## monoclinic hafnium oxide in P2₁/c, yttrium replacing hafnium neighboring tin replacing hafnium (Y_{Hf}–Sn_{Hf})
HSE results
remark: the host may rearrange around Y_Hf(+1)
binding energy (positive if they attract) (Sn_Hf(0) + Y_Hf(+1) → Sn_Hf–Y_Hf(+1)): 0.24 eV

## alpha-alumina, germanium replacing aluminum neighboring carbon replacing aluminum (Ge_{Al}–C_{Al})
HSE results
binding energy (positive if they attract) (Fermi level at the valence band's top): -0.39 eV
binding energy (positive if they attract) (Fermi level at mid-gap): 0.47 eV
binding energy (positive if they attract) (between neutral defects): 2.00 eV